Calculated properties

Q: What does Buckingham (force field) give for anatase TiO₂ (biaxial ε∥ = +1.5%, (100) plane)?
A: The strain energy Es is 5.932 meV per atom and the ⟨σ∥⟩ (tension positive) is 5.377 GPa.

Task: estimate the DFT (PBEsol) result for BaSrHf2O6 (space group P4/mmm) (+0.5% biaxial strain in the (110) plane).
Answer: strain energy Es 0.646 meV per atom and ⟨σ∥⟩ (tension positive) 1.689 GPa

Q: What does Stillinger-Weber (force field) give for ordered ZnS₀.₅Se₀.₅ (space group P3m1) (biaxial ε∥ = -1%, (0001) plane)?
A: The strain energy Es is 1.869 meV per atom and the ⟨σ∥⟩ (tension positive) is -1.427 GPa.

Task: estimate the MACE-MPA-0+D3(BJ) (machine-learned potential) result for La₂PbSnO₆ (space group R3̄) (biaxial ε∥ = -1%, (0001) plane).
Answer: strain energy Es 2.518 meV per atom and ⟨σ∥⟩ (tension positive) -2.505 GPa

Q: What does PET-OMat-S (machine-learned potential) give for Ta₃Nb₃C₂N₄ (space group Cm) ((001) biaxial strain, ε∥ = +2%, ε⊥ = 0)?
A: The strain energy Es is 19.15 meV per atom and the ⟨σ∥⟩ (tension positive) is 13.18 GPa.

Task: estimate the DFT (LDA) result for Cd₃Hg₂S₂Te₃ (space group Cm) (biaxial ε∥ = +1.5%, (001) plane).
Answer: strain energy Es 1.959 meV per atom and ⟨σ∥⟩ (tension positive) 0.708 GPa

Q: What does PET-OMat-S (machine-learned potential) give for trigonal Mg₃Sb₂ (biaxial ε∥ = -0.5%, (112̄0) plane)?
A: The strain energy Es is 0.299 meV per atom and the ⟨σ∥⟩ (tension positive) is -0.341 GPa.

Task: estimate the DFT (r2SCAN) result for 3C-SiC (space group F-43m) (+2% uniaxial strain along [001]).
Answer: strain energy Es 4.519 meV per atom and uniaxial normal stress (compression negative) 7.181 GPa

Q: What does DFT (PBEsol) give for PbBi2TiO6 (space group R3) (+1% biaxial strain in the (0001) plane)?
A: The strain energy Es is 1.682 meV per atom and the ⟨σ∥⟩ (tension positive) is 1.900 GPa.

Task: estimate the DFT (PBE) result for SnPtS₄ (space group P2/m) ((100) biaxial strain, ε∥ = +2%, ε⊥ = 0) (remark: doubtful: it includes the strain energy of another functional's geometry).
Answer: strain energy Es -7.655 meV per atom

Task: estimate the DFT (PBE) result for CuPt-type In₀.₅Ga₀.₅As ((0001) biaxial strain, ε∥ = +2.4%, ε⊥ = 0).
Answer: strain energy Es 11.30 meV per atom and ⟨σ∥⟩ (tension positive) 2.749 GPa

Task: estimate the DFT (PBE) result for Al5N2PAs2 (space group R3m) (-1.6% uniaxial strain along [0001]).
Answer: strain energy Es 2.444 meV per atom and uniaxial normal stress (compression negative) -2.807 GPa

Task: estimate the MACE-MPA-0 (machine-learned potential) result for TiTaSi₂ (space group Immm) ((010) biaxial strain, ε∥ = +3%, ε⊥ = 0).
Answer: strain energy Es 35.02 meV per atom and ⟨σ∥⟩ (tension positive) 11.36 GPa

Q: What does DFT (PBEsol) give for Mg2Zn3O5 (space group R3m) (-1% biaxial strain in the (10-10) plane)?
A: The strain energy Es is 1.512 meV per atom and the ⟨σ∥⟩ (tension positive) is -1.887 GPa.

Task: estimate the DFT (PBE) result for ordered Rb₀.₆Na₀.₄Br (space group I4/mmm) (biaxial ε∥ = +4.5%, (001) plane).
Answer: strain energy Es 12.42 meV per atom and ⟨σ∥⟩ (tension positive) 1.023 GPa

Q: What does PET-OMAD-S+D3(BJ) (machine-learned potential) give for 2H-SnS2 (space group P-3m1) (-2.4% biaxial strain in the (0001) plane)?
A: The strain energy Es is 11.59 meV per atom and the ⟨σ∥⟩ (tension positive) is -4.010 GPa.

Task: estimate the PET-OMat-S (machine-learned potential) result for VTaO4 (space group I41md) (+2% biaxial strain in the (001) plane, other dimensions held).
Answer: strain energy Es 12.78 meV per atom and ⟨σ∥⟩ (tension positive) 8.439 GPa

Q: What does PET-OMat-S (machine-learned potential) give for ScMoGa₂ (space group Pmm2) (biaxial ε∥ = +2%, (001) plane)?
A: The strain energy Es is 8.980 meV per atom and the ⟨σ∥⟩ (tension positive) is 4.014 GPa.

Task: estimate the DFT (PBEsol) result for Al₂GaBAs₄ (space group P4̄2m) (biaxial ε∥ = +2.4%, (001) plane).
Answer: strain energy Es 9.295 meV per atom and ⟨σ∥⟩ (tension positive) 2.962 GPa

Task: estimate the PET-OMAD-S+D3(BJ) (machine-learned potential) result for ordered MoS₀.₅Se₁.₅ (space group P3m1) (+1.2% [0001] uniaxial strain).
Answer: strain energy Es 0.679 meV per atom and uniaxial normal stress (compression negative) 0.987 GPa

Q: What does PET-OMat-S+D3(BJ) (machine-learned potential) give for CuPt-ordered In₀.₅Ga₀.₅P ((101̄0) biaxial strain, ε∥ = -3.6%, ε⊥ = 0)?
A: The strain energy Es is 34.28 meV per atom and the ⟨σ∥⟩ (tension positive) is -7.232 GPa.

Task: estimate the DFT (PBE) result for Na₂TaNbO₆ (space group R3) ((0001) biaxial strain, ε∥ = +1.5%, ε⊥ = 0).
Answer: strain energy Es 5.335 meV per atom and ⟨σ∥⟩ (tension positive) 4.173 GPa

Task: estimate the PET-MAD-S 1.6+D3(BJ) (machine-learned potential) result for ordered Si₀.₅Ge₀.₅O₂ (space group Cmmm) (biaxial ε∥ = -2.25%, (001) plane).
Answer: strain energy Es 13.61 meV per atom and ⟨σ∥⟩ (tension positive) -12.01 GPa

Task: estimate the PBE+rVV10L result for Cd₂WMoO₈ (space group P2) (-1.2% [001] uniaxial strain).
Answer: strain energy Es 0.818 meV per atom and uniaxial normal stress (compression negative) -1.615 GPa

Task: estimate the rigid-ion Morse (force field) result for Sc₂O₃ (space group R3̄c) (-2% [11̄00] uniaxial strain).
Answer: strain energy Es 3.678 meV per atom and uniaxial normal stress (compression negative) -5.008 GPa

Q: What does SevenNet-0 (machine-learned potential) give for Hf₂Ta₃WC₆ (space group Cm) ((001) biaxial strain, ε∥ = +2%, ε⊥ = 0)?
A: The strain energy Es is 18.05 meV per atom and the ⟨σ∥⟩ (tension positive) is 12.03 GPa.

Q: What does MACE-MPA-0 (machine-learned potential) give for H₂CdGeO₄ (space group Pm) (biaxial ε∥ = +0.5%, (001) plane)?
A: The strain energy Es is 0.303 meV per atom and the ⟨σ∥⟩ (tension positive) is 1.012 GPa.

Q: What does DFT (PBE) give for a 2D form of TiSnS₄ (+2.4% in-plane biaxial strain)?
A: The strain energy Es is 10.41 meV per atom and the mean in-plane stress (σxx + σyy)/2 (negative in compression) is 1.777 N/m.

Q: What does PET-OMat-S (machine-learned potential) give for Ti₃Zn (space group Pmm2) (biaxial ε∥ = +1.5%, (001) plane)?
A: The strain energy Es is 3.351 meV per atom and the ⟨σ∥⟩ (tension positive) is 2.172 GPa.

Task: estimate the MACE-MPA-0 (machine-learned potential) result for Fe₇Pt₈Ni (space group Cmmm) (biaxial ε∥ = -1%, (001) plane).
Answer: strain energy Es 3.133 meV per atom and ⟨σ∥⟩ (tension positive) -3.585 GPa

Q: What does CHGNet 0.3.0 (machine-learned potential) give for NiAl₃ (space group R3̄m) (biaxial ε∥ = -0.75%, (0001) plane)?
A: The strain energy Es is 0.530 meV per atom and the ⟨σ∥⟩ (tension positive) is -0.869 GPa.

Task: estimate the DFT (PBEsol) result for zinc blende BP (space group F4̄3m) (biaxial ε∥ = -1.5%, (111) plane).
Answer: strain energy Es 7.763 meV per atom and ⟨σ∥⟩ (tension positive) -7.251 GPa